Computed values

Compound & Space group & System & Theory & Energy gap E$_g$ of the HSE06 starting point for one-shot GW [eV] \\
\hline
ilmenite-type MnSnO3 & R-3 & - & DFT (HSE06) & 2.45 \\
CrFeO$_3$ & #148 & - & DFT (HSE06) & 2.79 \\
cubic perovskite AgF$_3$Ni & - & start: HSE06 & DFT (HSE06) & 3.62 \\
AgCrSe$_2$ & #160 & - & DFT (HSE06) & 1.25 \\
Ag$_3$F$_7$Ni$_2$ & #38 & start: HSE06 & DFT (HSE06) & 3.09 \\
CrO$_4$Sb & #109 & start: HSE06 & DFT (HSE06) & 2.76 \\
CrO & #5 & start: HSE06 & DFT (HSE06) & 2.99 \\
Ag$_3$F$_7$Mn$_2$ & #8 & start: HSE06 & DFT (HSE06) & 2.20 \\
F$_3$Ni & #148 & start: HSE06 & DFT (HSE06) & 2.00 \\
CrBO3 & R-3c & - & DFT (HSE06) & 4.26 \\
hexagonal delafossite AgFeO$_2$ & - & - & DFT (HSE06) & 2.47 \\
delafossite AgCrO2 & R-3m & start: HSE06 & DFT (HSE06) & 3.14 \\
AgMnF3 & R-3c & start: HSE06 & DFT (HSE06) & 2.80 \\
CoCrF6 & I4/m & start: HSE06 & DFT (HSE06) & 2.68 \\
KZnCrO3 & R3m & start: HSE06 & DFT (HSE06) & 3.56 \\
CrF$_4$Sn & #140 & start: HSE06 & DFT (HSE06) & 2.92 \\